DFT results

crystal & symmetry & system & functional & remark & result \\
\hline
GeI$_{2}$ & P6$_{3}$mc, #186 & two-dimensional structure, number of layers: 1 & rVV10 & - & ionization potential 6.1 eV \\
ScTiO & P4/nmm & - & PBEsol & - & heat of formation -2.0 eV/atom \\
RhPd$_{5}$ & P4/mmm, #123 & (110) surface plane, 3.9 Å thick & PBEsol & - & vacuum work function 5.2 eV \\
CaSn$_{2}$O$_{4}$ & Imma, #74 & Ga substituting for Sn (6-fold site), 1 of 8 replaced & rSCAN & doubtful: it includes the strain energy of another functional's geometry & substitutional energy 0.2 eV \\
Zr$_{5}$AlPb$_{2}$ & C2/c, #15 & Ge substituting for Al, 1 of 4 replaced & r2SCAN & - & density of states within about 0.4 eV of the Fermi energy 0.845 states/eV per atom \\
CaCoGa4 & P21/m & Ir substituting for Co, 1 in 4 & r²SCAN+rVV10 & - & density of states within about 0.4 eV of the Fermi energy 0.461 states/eV per atom \\
LiZrRhPb & F-43m & (110) surface, 11.5 Å film & r2SCAN & - & vacuum work function 3.1 eV \\
La2Ru5Si4 & Fmmm & Au substituting for Ru (site 2 of 3), 20% Au & r2SCAN & - & density of states within about 0.4 eV of the Fermi energy 0.459 states/eV per atom \\
PdPb$_{4}$ & Ccce, #68 & - & PET-OMAD-S (machine-learned potential) & - & heat of formation -0.1 eV/atom \\
Sc$_{2}$AsSe & P4/mmm, #123 & neutral Ar interstitial, 32-atom supercell, referenced to the pure elements & r2SCAN & - & ΔE$_{f}$ 7.9 eV \\
Pb$_{2}$Ta$_{2}$O$_{7}$ & C2/m, #12 & - & PBEsol & - & cell volume per atom 18 Å³ per atom \\
BaCu2GaS4 & I-42m & - & PET-OMAD-S (machine-learned potential) & without LO-TO splitting & top zone-centre optical mode 363 cm-1 \\